Calculated properties

Within HSE06//r2SCAN+rVV10, the reaction H(surface) + 1/2 F2(g) → F(surface) + 1/2 H2(g) on 4H-SiC(0001), with one H on each top Si atom, after replacing 9.2 H per nm² by F (periodic surface cell, 0.98 nm² in area) (remark: r2SCAN+rVV10 missed its lab check on metals; a rebuilt layer, which a real surface needn't reach; on the hexagonally stacked one of this polytype's two terraces) is found to have an average reaction energy from zero to this coverage of -4.04 eV.

NH2 adsorbed on silicon (100)-(2×1) terminated with one F per dimer atom (intact molecule, surface coverage 0.85 nm^-2) was studied in r2SCAN+rVV10 (remark: at best metastable, as a reacted form is lower in r2SCAN+rVV10; a bond of the surface opens; some Bader basins are ill defined), where its Q_Bader(adsorbate), net equals -0.71 e.

Within r²SCAN, 1/2[110](001) slip in ZrC in Fm-3m, No. 225 (remark: not checked against measurements) is found to have an unstable stacking fault energy γ_usf with relaxation only normal to the slip plane of 2916 mJ/m², a fractional slip displacement at the energy maximum, relaxed only along the plane normal of 0.5 and a theoretical shear strength from the maximum slope of the γ-surface slip path, with relaxation only perpendicular to the slip plane of 27.40 GPa.

Randomly distributed O interstitials in Pd2Si in P-62m, No. 189 (N_defects/N_sites = 5.8/100, static ions, directional average) was studied in PBEsol + Kubo-Greenwood (remark: not checked against measurements; part may come from the host's own distortion; many defects may have changed form on relaxing; a cell changed shape, which a film might not allow), where its residual electrical resistivity equals 144 micro-ohm cm and its ρ_res/c (c = defect concentration) equals 25 μΩ cm per % of sites.

Within ωB97M-V//ωB97X-D3(BJ), the gas-phase dissociative electron attachment e⁻ + AlMeCl2 → AlCl2 + CH3⁻ (remark: not checked against measurements) is found to have a thermochemical threshold Eth(0 K) of 3.61 eV.

An inhibitor layer of CF3COOH (bound by CF3COOH → C2O2F3* + ½ H2) on bare Ru(0001) (1.57 nm² cell) was studied in RPBE//r2SCAN+rVV10 (remark: r2SCAN+rVV10 missed its lab check on layers' densities and losses), where its incremental reaction energy per molecule from 0 to 0.6 molecules per nm² equals -0.60 eV, its incremental reaction energy per molecule from 0.6 to 1.3 molecules per nm² equals -0.48 eV, its incremental reaction energy per molecule from 1.3 to 1.9 molecules per nm² equals -0.48 eV, its incremental reaction energy per molecule from 1.9 to 2.5 molecules per nm² equals -0.45 eV, its incremental reaction energy per molecule from 2.5 to 3.8 molecules per nm² equals -0.43 eV and its incremental reaction energy per molecule from 3.8 to 4.4 molecules per nm² equals -0.35 eV.

GeO2/Ge(001) interface with a nearby oxygen vacancy (distance to interface 2 = 3.5 Å, in a-GeO2, Ge coordination number 2) was studied in HSE (remark: one site in one model), where its M_tot (spin) for charge state +1 equals 1 μ_B, its shortest Ge···Ge separation across the vacancy, charge state +1 equals 5.15 Å and its largest atomic Hirshfeld spin population, on Ge, charge state +1 equals 0.58 μ_B.

initially bare rutile TiO2(110), after adsorbing 1.7 HBr per nm² (1.15 nm² cell) was studied in RPBE//r2SCAN+rVV10 (remark: sensitive to the slab's thickness), where its vacuum-level shift ΔE_vac from the unmodified surface, with the slab-interior potential as reference equals 0.32 eV.

Within r2SCAN with HSE06 band edges + a polaron self-interaction correction, Cu on Cd's site in zinc-blende CdS in F-43m (in the growth that favours it most, with chemical potentials relative to the elements of -0.2 eV for Cu and -1.24 eV for Cd) (remark: not checked against measurements) is found to have a formation energy at the VBM for charge state 0 of 0.48 eV and a defect formation energy with EF halfway between the VBM and CBM of 0.48 eV.

Within r2SCAN with semicore states, the 36 Ga atoms in non-crystalline In–Ga–Zn oxide with [In]:[Ga]:[Zn] = 1:3:2 (sample 3, generated by quenching, no defect introduced) (remark: such values missed their lab check; a learned potential made the glass) is found to have a mean absolute ⁷¹Ga NQCC (C_Q) over all Ga nuclei of 19.6 MHz, an average magnitude of C_Q(⁷¹Ga) for the 22 Ga atoms bonded to 4 O of 20.6 MHz and an average magnitude of C_Q(⁷¹Ga) for the 14 Ga atoms bonded to 5 O of 18.0 MHz.

an isolated neutral Sb–Tl atom pair (lowest-energy electronic solution found, vs. two non-interacting atoms) was studied in scalar-relativistic PBE0 (remark: not checked against measurements; lacks spin-orbit coupling, which matters here), where its E_int at R = 2 Å equals 3.773 eV, its E_int at R = 2.2 Å equals 0.855 eV, its E_int at R = 2.4 Å equals -0.654 eV and its E_int at R = 2.6 Å equals -1.230 eV.

an isolated pair of neutral C and Cu atoms (lowest electronic state found, head-on collision, by centre-of-mass energy) was studied in scalar-relativistic ωB97M-V (remark: not checked against measurements), where its minimum approach distance at an energy of 1000 eV equals 0.3473 Å and its minimum approach distance at an energy of 3000 eV equals 0.2144 Å.

Within r2SCAN (VASP), Hf_Al at the (111) intrinsic stacking fault in Al in Fm-3m, No. 225 (remark: not checked against measurements; the reference site may not be converged) is found to have a segregation energy at the site closest to the fault plane (negative = bound) of -0.189 eV.

An O atom (bonded to 2 Ga and 2 Zn; 3.79 Å from the defect) at interstitial H (charge +1; as a hydroxyl; nearest metals Zn at 2.3 Å, Ga at 2.4 Å, Ga at 2.7 Å, Zn at 2.8 Å and Zn at 3.2 Å) in non-crystalline In–Ga–Zn oxide with [In]:[Ga]:[Zn] = 1:1:4 was studied in HSE06 on r2SCAN geometries (remark: such values missed their lab check; a learned potential made the glass; includes a lasting rearrangement of the glass), where its NQCC C_Q for ¹⁷O equals 3.78 MHz.

Within PBE0-D3(BJ) on r2SCAN+rVV10 geometries, the reaction Si-O + H2O → Si-OH + H-O of one molecule with one Si-O bond in amorphous Si4O5N2 (at the bond with the lowest transition state found) (remark: barely checked against measurements; a learned potential made the glass; probably about 0.2 eV too low, to judge by coupled cluster on molecules) is found to have an activation energy relative to the molecule's lowest-energy state next to the bond of 0.27 eV.

Within PBE0-D3(BJ)//ωB97X-D3(BJ), the electron-induced dipolar dissociation of gaseous MoF4Cl2 into F⁻ and MoF3Cl2⁺ (remark: not checked against measurements) is found to have a thermochemical threshold Eth(0 K) of 9.45 eV.

Cl interstitial migration in Ta2N in P-31m, No. 162 (resting state: Cl_N + kicked-out N) was studied in r2SCAN+rVV10 on rescaled r2SCAN geometries (remark: not checked against measurements; the lowest interstitial has a host atom off its site, which may take a high barrier to reach; the small cell strains the saddle, raising its energy; reaching this path from the most stable site may cost more), where its classical (001) in-plane migration barrier (no ZPE) equals 0.56 eV and its ZPE-corrected (001) in-plane migration barrier (ZPE from r2SCAN) equals 0.54 eV.

Within scalar-relativistic r2SCAN, an isolated neutral Si–Cd atom pair (putative electronic ground state) is found to have an E_HOMO at R = 0.2 Å of -6.36 eV, an E_HOMO at R = 0.25 Å of -6.98 eV, an E_HOMO at R = 0.3 Å of -7.27 eV, an E_HOMO at R = 0.35 Å of -7.65 eV, an E_HOMO at R = 0.4 Å of -7.22 eV and an E_HOMO at R = 0.45 Å of -6.67 eV.

Within PBE0-D3(BJ)//ωB97X-D3(BJ), gaseous SiF2(OMe) (name: difluoro(methoxo)silicon) (remark: not checked against measurements) is found to have a vertical ionisation energy (VIE) of 9.46 eV, an adiabatic IE of 7.98 eV, an EA_v of 1.07 eV, an EA_ad of 1.92 eV and a vertical detachment energy (VDE) of the anion of 2.81 eV.

NO adsorbed on Co/Si-terminated CoSi2(110) was studied in detailed balance with unit sticking on optB88-vdW//rev-vdW-DF2 (remark: the same calculation in rev-vdW-DF2 missed its lab check on binding energies), where its common logarithm of the desorption rate coefficient k_des in s⁻¹ at 200 °C equals -6.0, its common logarithm of the desorption rate coefficient k_des in s⁻¹ at 300 °C equals -2.2 and its common logarithm of the desorption rate coefficient k_des in s⁻¹ at 400 °C equals 0.4.

Al vacancy in PtAl2 in Fm-3m was studied in r²SCAN (remark: this method missed its lab check on diffusion in compounds), where its migration energy equals 1.04 eV and its Ea of diffusion including the defect formation energy, stoichiometric compound at 300 °C equals 3.11 eV.

Within r2SCAN-D4//ωB97X-D3(BJ), the splitting of a free IrOCl molecule into neutral IrO and Cl fragments (remark: not checked against measurements; a ground state's spin is unsure) is found to have a bond strength (BDE, 0 K) of 4.32 eV.

Sn(NMe2)4 adsorbed on bare AlN(10-10) (intact molecule, surface coverage 0.59 nm^-2) was studied in r2SCAN+rVV10 (remark: at best metastable, as a reacted form is lower in r2SCAN+rVV10), where its shortest Sn_ads–N_surf bond distance equals 2.12 Å, its shortest N_ads–Al_surf bond distance equals 1.91 Å, its largest change in tin-nitrogen bond length on adsorption equals 0.343 Å, its largest change in carbon-nitrogen bond length on adsorption equals 0.031 Å and its largest change in carbon-hydrogen bond length on adsorption equals 0.010 Å.

Within HSE, a Zn atom (bonded to 4 O at 1.97 to 1.98 Å; 5.6 Å into the ZnO from the interface) in a stack of a-Al2O3/ZnO(11-20) (remark: one small model of the interface) is found to have a q_Zn (IAO, ground state) of 1.45 e.